r2SCAN with HSE06 band edges run on Ba4AgAuO6 in Cmcm, Au on Ba's site, site 8g at 0.15 0.93 0.25 (remark: further charges may be stable) finished: number of unpaired electrons in the +1 charge state = 0.00, number of unpaired electrons in the 0 charge state = 1, number of unpaired electrons in the -1 charge state = 0.00, number of unpaired electrons in the -3 charge state = 0.00
r2SCAN with HSE06 band edges run on Ca2Al2Hf2O9 in Pbcn, no. 60, Al-on-Hf antisite defect (Al_Hf) finished: number of unpaired electrons in the +2 charge state = 1, number of unpaired electrons in the +1 charge state = 0.00, number of unpaired electrons in the 0 charge state = 1, number of unpaired electrons in the -1 charge state = 0.00
r2SCAN+rVV10 with HSE06 band edges run on Rb2Pd3Se4 in Fddd, interstitial Rb (remark: further charges may be stable) finished: number of unpaired electrons in the +1 charge state = 0.00, number of unpaired electrons in the 0 charge state = 1
r2SCAN+rVV10 with HSE06 band edges run on Mg3HgSe4 in Pmn21, interstitial Mg (remark: further charges may be stable) finished: number of unpaired electrons in the +2 charge state = 0.00, number of unpaired electrons in the +1 charge state = 1, number of unpaired electrons in the 0 charge state = 0.00